Hf2TaS5Se (#8), (001)-plane biaxial strain: +3%
functional: PBE+D3(BJ)
distance from Ta to its farthest first-shell neighbor: 2.589 angstrom
ε_zz (z normal to the (001) plane): -1.116 %

alumotantite (AlTaO4), (010)-plane biaxial strain: -1%
functional: DFT-PBEsol
distance from Ta to its farthest first-shell neighbor: 2.078 angstrom
ε_zz (z normal to the (010) plane): 0.839 %

Ta2O5 (#59), (001)-plane biaxial strain: +0.75%
functional: DFT-PBEsol
distance from Ta to its farthest first-shell neighbor: 2.210 angstrom
ε_zz (z normal to the (001) plane): -0.300 %

TaNb3AsP3 (Pmm2), +1.5% uniaxial strain along [100]
functional: DFT-PBEsol
distance from Ta to its farthest first-shell neighbor: 2.547 angstrom
mean transverse normal strain: -0.463 %

TaNbMo2Ni12 (#25)
functional: DFT (LDA)
distance from Ta to its farthest first-shell neighbor: 2.567 angstrom

NiTa2O6 (#2)
functional: DFT-PBEsol
distance from Ta to its farthest first-shell neighbor: 2.295 angstrom

TaPt2Te6 (C2/m), at 4.5 GPa
functional: r²SCAN+D3(BJ)
distance from Ta to its farthest first-shell neighbor: 2.774 angstrom
volumetric strain: -8.596 %

TaNb5As2P4 (#44), uniaxially strained by -0.5% along [001]
functional: DFT-PBEsol
distance from Ta to its farthest first-shell neighbor: 2.543 angstrom
mean transverse normal strain: 0.135 %